Computed values

According to ωB97X-D3(BJ), gaseous Sn(OH)(iPr-amd)⁺ (doublet, cation of: (N,N'-diisopropylacetamidinato)(hydroxo)tin) has a stockholder (Hirshfeld) charge on Sn of 0.53 e, a Hirshfeld (stockholder) charge of coordinated OH of -0.23 e, a Hirshfeld q of the N,N'-iPr2-acetamidinate ligand of 0.70 e, a Hirshfeld atomic spin population of tin of 0.00, an OH ligand Hirshfeld spin population of 0.01 and a Hirshfeld spin population on the N,N'-diisopropylacetamidinato ligand of 0.99.